Crystal & Symmetry & System & Theory & Remark & Result \\
\hline
rhombohedral In$_{2}$GaAlP$_{4}$ & #160 & on the lattice of In2GaAlAs4 & DFT (PBEsol) & - & mean distance to the nearest neighbour 2.504 Å; mean distance from the P site to its 4 nearest neighbours 2.550 Å \\
monoclinic Al$_{10}$P$_{8}$SbAs & #6 & on the lattice of Ga10P8SbAs & DFT (PBE) & - & mean distance to the nearest neighbour 2.399 Å; mean distance from the Al site to its 4 nearest neighbours 2.427 Å \\
trigonal Ga$_{2}$AlP$_{2}$Sb & #156 & on the lattice of Ga2AlAs2Sb & DFT (PBE) & - & mean distance to the nearest neighbour 2.493 Å; mean distance from the P site to its 4 nearest neighbours 2.505 Å \\
tetragonal KLaBi & #139 & +4.5% shear strain between [001] and [100] & DFT (PBE) & - & mean distance to the nearest neighbour 3.509 Å; shortest distance from Bi to its first shell of neighbours 3.389 Å; longest distance from Bi to its first shell of neighbours 3.923 Å \\
Hf5CuSn3 & P63/mcm & +2.4% uniaxial strain along [0001], other dimensions held & DFT (PBEsol) & - & mean distance to the nearest neighbour 2.805 Å; shortest distance from Hf to its first shell of neighbours 2.663 Å; longest distance from Hf to its first shell of neighbours 3.129 Å \\
tetragonal BaSrMoWO$_{8}$ & #82 & on the lattice of BaCaMoWO8 & DFT (PBEsol) & - & mean distance to the nearest neighbour 1.907 Å; mean distance from the Sr site to its 8 nearest neighbours 2.567 Å \\
trigonal ScGaN$_{2}$ & #156 & on the lattice of ScAlN2 & DFT (PBE) & - & mean distance to the nearest neighbour 1.976 Å; mean distance from the Ga site to its 4 nearest neighbours 1.986 Å \\
orthorhombic Cs$_{2}$Ge$_{2}$Br$_{3}$I$_{3}$ & #47 & on the lattice of Cs2Sn2Br3I3 & DFT (PBE) & - & mean distance to the nearest neighbour 3.245 Å; mean distance from the Ge site to its 6 nearest neighbours 3.058 Å \\
cubic SnS$_{2}$O$_{6}$ & #205 & on the lattice of SnSe2O6 & r2SCAN meta-GGA & - & mean distance to the nearest neighbour 1.607 Å; mean distance from the S site to its 3 nearest neighbours 1.549 Å \\
rhombohedral Zn$_{3}$TeO$_{6}$ & #146 & on the lattice of Ni3TeO6 & DFT (PBEsol) & - & mean distance to the nearest neighbour 1.939 Å; mean distance from the Zn site to its 6 nearest neighbours 2.086 Å \\
monoclinic PdNi$_{3}$GeSi$_{3}$ & #6 & -2.25% biaxial strain in the (100) plane, other dimensions held & DFT (PBEsol) & - & mean distance to the nearest neighbour 2.290 Å; shortest distance from Ge to its first shell of neighbours 2.267 Å; longest distance from Ge to its first shell of neighbours 2.757 Å \\
FeSe & P4/nmm & -1.5% biaxial strain in the (001) plane, other dimensions held & rev-vdW-DF2 & doubtful & mean distance to the nearest neighbour 2.296 Å; shortest distance from Se to its first shell of neighbours 2.296 Å; longest distance from Se to its first shell of neighbours 2.296 Å \\
CdMgCl4 & - & 2D form & DFT (PBE) & - & mean distance to the nearest neighbour 2.560 Å; height between the outermost atoms 2.860 Å; lattice constant a 3.774 Å; lattice constant b 6.583 Å; mean distance from the Mg site to its 6 nearest neighbours 2.546 Å \\
orthorhombic IrNi$_{5}$Cu$_{2}$Al$_{8}$ & #65 & +2.4% uniaxial strain along [100], other dimensions held & DFT (PBEsol) & - & mean distance to the nearest neighbour 2.518 Å; shortest distance from Ni to its first shell of neighbours 2.483 Å; longest distance from Ni to its first shell of neighbours 2.542 Å \\
tetragonal LaYSc$_{2}$O$_{6}$ & #123 & on the lattice of LaYGa2O6 & DFT (PBEsol) & - & mean distance to the nearest neighbour 2.070 Å; mean distance from the Sc site to its 6 nearest neighbours 1.914 Å \\
GeSe & - & sheet, -1.5% biaxial strain in its plane & DFT (PBEsol) & - & mean distance to the nearest neighbour 2.507 Å; height between the outermost atoms 2.680 Å; shortest distance from Ge to its first shell of neighbours 2.507 Å; longest distance from Ge to its first shell of neighbours 2.667 Å \\
trigonal Sn$_{2}$SSe$_{2}$Te & #164 & on the lattice of Mo2SSe2Te & PBE+D3(BJ) & - & mean distance to the nearest neighbour 2.699 Å; mean distance from the Sn site to its 6 nearest neighbours 2.822 Å \\
tetragonal NaLaMn$_{2}$O$_{6}$ & #123 & +1.6% uniaxial strain along [110], other dimensions held & DFT (PBEsol) & not the ground state & mean distance to the nearest neighbour 2.026 Å; shortest distance from La to its first shell of neighbours 2.589 Å; longest distance from La to its first shell of neighbours 2.691 Å \\
Mg3Y2As4 & P-43m & +1.5% biaxial strain in the (001) plane, other dimensions held & DFT (PBE) & - & mean distance to the nearest neighbour 2.772 Å; shortest distance from Y to its first shell of neighbours 2.744 Å; longest distance from Y to its first shell of neighbours 2.868 Å \\
monoclinic MgCdAs$_{2}$O$_{7}$ & #5 & on the lattice of MgZnAs2O7 & DFT (PBEsol) & - & mean distance to the nearest neighbour 1.764 Å; mean distance from the Cd site to its 6 nearest neighbours 2.208 Å \\
orthorhombic Sr$_{2}$PbO$_{4}$ & #55 & +1.5% uniaxial strain along [100], other dimensions held & DFT (PBEsol) & - & mean distance to the nearest neighbour 2.292 Å; shortest distance from Pb to its first shell of neighbours 2.134 Å; longest distance from Pb to its first shell of neighbours 2.305 Å \\
shandite-type Pd$_{3}$Pb$_{2}$S$_{2}$ & - & +2% uniaxial strain along [11-20], other dimensions held & DFT (PBEsol) & - & mean distance to the nearest neighbour 2.502 Å; shortest distance from Pd to its first shell of neighbours 2.331 Å; longest distance from Pd to its first shell of neighbours 2.333 Å \\
Sn2Ge2SeTe3 & Cm & +1.6% uniaxial strain along [001], other dimensions held & DFT (PBE) & - & mean distance to the nearest neighbour 2.863 Å; shortest distance from Te to its first shell of neighbours 2.863 Å; longest distance from Te to its first shell of neighbours 3.426 Å \\
BiIr2NbS8 & Pmn21 & +2% equibiaxial strain in (001), other strain components zero & r2SCAN+D3(BJ) & - & mean distance to the nearest neighbour 2.425 Å; shortest distance from S to its first shell of neighbours 2.311 Å; longest distance from S to its first shell of neighbours 2.678 Å \\